Simulation summary

Within r2SCAN, Hf4Zr4In3 [Immm] is found to have a smallest hafnium–hafnium separation d_min of 3.02 Å, a d_NN(Hf–In) of 3.09 Å and a d_NN(Zr–In) of 3.12 Å. Within r2SCAN, RbHgBeF6 [C2] is found to have a d_NN(Be–F) of 1.54 Å, a d_NN(Hg–F) of 1.99 Å and a d_NN(Rb–F) of 2.84 Å. Hf3FeIr2 [Cmmm] was studied in r2SCAN, where its d_NN(Hf–Fe) equals 2.77 Å and its d_NN(Hf–Ir) equals 2.79 Å. Within r2SCAN+rVV10, K2HfS3 [Cmcm] is found to have a d_NN(Hf–S) of 2.32 Å and a d_NN(K–S) of 3.16 Å. Within r2SCAN+U, KTlPuBr6 [P-31c] is found to have a d_NN(Pu–Br) of 2.77 Å, a d_NN(K–Br) of 3.29 Å and a d_NN(Tl–Br) of 3.33 Å. Within r2SCAN+rVV10, CsGaSb2 [C2/c] is found to have a d_NN(Ga–Sb) of 2.71 Å and a d_NN(Cs–Ga) of 3.83 Å. Within r2SCAN, VNiAs [P-62m] is found to have a d_NN(Ni–As) of 2.32 Å and a d_NN(V–As) of 2.52 Å. Tl6IBr5 [C2/m] was studied in r2SCAN+rVV10, where its d_NN(Tl–Br) equals 3.24 Å and its d_NN(Tl–I) equals 3.42 Å. Within r2SCAN+rVV10, NaLiPaI6 [P-31c] is found to have a d_NN(Li–I) of 2.99 Å, a d_NN(Pa–I) of 3.03 Å and a d_NN(Na–I) of 3.18 Å. FePd5Pt6 [Immm] was studied in r2SCAN, where its d_NN(Pd–Pt) equals 2.70 Å, its d_NN(Fe–Pt) equals 2.71 Å and its smallest palladium–palladium separation d_min equals 2.73 Å. SrSn2Se4 [Cmcm] was studied in r2SCAN+rVV10, where its d_NN(Sn–Se) equals 2.71 Å and its d_NN(Sr–Se) equals 3.07 Å. CaYGa [Cmcm] was studied in r2SCAN, where its smallest gallium–gallium separation d_min equals 2.60 Å, its d_NN(Y–Ga) equals 3.04 Å and its d_NN(Ca–Ga) equals 3.13 Å. Within r2SCAN, Pb2InGaS5 [Cmc21] is found to have a d_NN(Ga–S) of 2.23 Å, a d_NN(In–S) of 2.59 Å and a d_NN(Pb–S) of 2.79 Å. Cs2CdFe(CN)6 [Fm-3m] was studied in r2SCAN, where its d_NN(C–N) equals 1.17 Å, its d_NN(Fe–C) equals 1.87 Å, its d_NN(Cd–N) equals 2.31 Å and its d_NN(Cs–N) equals 3.80 Å. Within r2SCAN, PtZr6N4 [Cmcm] is found to have a d_NN(Zr–N) of 2.21 Å and a d_NN(Pt–Zr) of 2.68 Å. Within r2SCAN+rVV10, ordered Tl2Te0.5Se0.5 [P2_1/m] is found to have a d_NN(Tl–Se) of 3.02 Å and a d_NN(Tl–Te) of 3.15 Å. PuPoO4 [I41/amd] was studied in r2SCAN+U, where its d_NN(Po–O) equals 2.35 Å and its d_NN(Pu–O) equals 2.35 Å. PbZr4(PO4)6 [R-3] was studied in r2SCAN, where its d_NN(P–O) equals 1.52 Å, its d_NN(Zr–O) equals 2.02 Å and its d_NN(Pb–O) equals 2.62 Å. Y3Pd3Cu [Imm2] was studied in r2SCAN, where its d_NN(Pd–Cu) equals 2.45 Å, its smallest palladium–palladium separation d_min equals 2.74 Å and its d_NN(Y–Pd) equals 2.87 Å. SrTi3(BO3)4 [C2] was studied in r2SCAN+U, where its d_NN(B–O) equals 1.34 Å, its d_NN(Ti–O) equals 1.88 Å and its d_NN(Sr–O) equals 2.48 Å. Within r2SCAN, La2PdSn2 [C2/m] is found to have a d_NN(Pd–Sn) of 2.71 Å, a d_NN(La–Sn) of 3.20 Å and a d_NN(La–Pd) of 3.22 Å. Within r2SCAN+rVV10, Ca2ThNpAs4 [P2/m] is found to have a d_NN(Np–As) of 2.91 Å, a d_NN(Th–As) of 2.96 Å and a d_NN(Ca–As) of 3.01 Å. double perovskite Sr2GdNbO6 was studied in r2SCAN, where its d_NN(Nb–O) equals 2.00 Å, its d_NN(Gd–O) equals 2.28 Å and its d_NN(Sr–O) equals 2.50 Å. C17H16BrNO3S [P-1] was studied in r2SCAN+rVV10, where its d_NN(C–H) equals 1.08 Å, its smallest carbon–carbon separation d_min equals 1.38 Å, its d_NN(C–N) equals 1.40 Å, its d_NN(C–O) equals 1.41 Å, its d_NN(O–S) equals 1.44 Å and its d_NN(C–Br) equals 1.90 Å. Within r2SCAN+rVV10, Ba5WN5 [C2/m] is found to have a d_NN(W–N) of 1.87 Å and a d_NN(Ba–N) of 2.65 Å. Pr3Pt3Sb4 [I-43d] was studied in r2SCAN, where its d_NN(Pt–Sb) equals 2.77 Å and its d_NN(Pr–Pt) equals 3.06 Å. Within r2SCAN, CsBaHg4 [P6/mmm] is found to have a smallest mercury–mercury separation d_min of 3.03 Å, a d_NN(Ba–Hg) of 3.58 Å and a d_NN(Cs–Hg) of 4.06 Å. Within r2SCAN, CaInGa6 [Pmm2] is found to have a smallest gallium–gallium separation d_min of 2.57 Å, a d_NN(In–Ga) of 3.02 Å and a d_NN(Ca–Ga) of 3.11 Å. Within r2SCAN+rVV10, BP2H5 [P1] is found to have a d_NN(B–H) of 1.21 Å and a d_NN(P–H) of 1.41 Å. Within r2SCAN, Ba6Er2Ga4O15 [P2/c] is found to have a d_NN(Ga–O) of 1.80 Å, a d_NN(Er–O) of 2.19 Å and a d_NN(Ba–O) of 2.51 Å. La2In [Cmcm] was studied in r2SCAN, where its d_NN(La–In) equals 3.39 Å. AgSe [C2/c] was studied in r2SCAN, where its d_NN(Ag–Se) equals 2.55 Å.